Computed values

* the gas-phase reaction Y(OMe)3 + H2O → Y(OH)(OMe)2 + MeOH: ωB97M-V//PBE0-D3(BJ) (remark: not checked against measurements; the saddle lies below the separated products; the reactants first form a complex; the barrier from the reactants' complex may be much higher) activation enthalpy at 298 K (one step, from separated reactants) -75.6 kJ/mol, Gibbs energy of activation at 298 K and 1 bar (one step, from separated reactants) -28 kJ/mol, Gibbs energy of activation at 500 K and 1 bar (one step, from separated reactants) 6 kJ/mol, Gibbs energy of activation at 700 K and 1 bar (one step, from separated reactants) 39 kJ/mol
* IrH(CO)3 + NH3 → IrH2(NH2)(CO)3 (gas phase, oxidative addition): PW6B95-D3(BJ)//ωB97X-D3(BJ) (remark: the same calculation in ωB97M-V missed its lab check on activation energies) activation enthalpy at 298 K (from separated reactants, singlet path) 138.0 kJ/mol
* gas-phase oxygen atom transfer reaction MoCl4 + N2O → MoOCl4 + N2: ωB97M-V//ωB97X-D3(BJ) (remark: this method missed its lab check on activation energies) activation enthalpy at 298 K (from separated reactants, triplet path) 149.1 kJ/mol
* the gas-phase oxidative addition MoCl4 + CH3OH → MoH(CH3O)Cl4: PBE0-D3(BJ)//ωB97X-D3(BJ) (remark: the same calculation in ωB97M-V missed its lab check on activation energies) activation enthalpy at 298 K (from separated reactants, singlet path) 191.4 kJ/mol